- CeScS3 (Cmcm): r²SCAN energy of formation -2.33 eV per atom
- Nb12AuAl3 (Pmmm): r²SCAN energy of formation -0.21 eV per atom
- La2MnFe2 (C2/m): r²SCAN energy of formation 0.21 eV per atom
- K2BeSnF6 (P1): r²SCAN energy of formation -3.00 eV per atom
- MgTi5O10 (P21/m): r2SCAN+U energy of formation -3.25 eV per atom
- RbSr2RuO5 (Immm): r²SCAN energy of formation -2.19 eV per atom
- Li3Ca2USe6 (C2/m): r²SCAN energy of formation -1.73 eV per atom
- BaRh2GaSn (I4mm): r²SCAN energy of formation -0.69 eV per atom